We ran rVV10 on C4H4O2 (P21) (at 1.5 GPa) and found that its theoretical lowest direct bandgap is 3.293 eV.